First-principles data

PBEsol run on LiZrIrSi (F-43m, no. 216) finished: cell parameter a = 6.154 Å, calculated density = 9.075 g/cm³, mean nearest-neighbour distance = 2.665 Å
PBEsol run on GeSeTe, sheet, +1% biaxial strain in its plane finished: mean density of states in a window of roughly ±0.2 eV centred on E_F = 0.522 states/eV per atom, ΔE vs. the undeformed cell = 1.776 meV/atom, average in-plane stress (tensile positive) = 0.864 N/m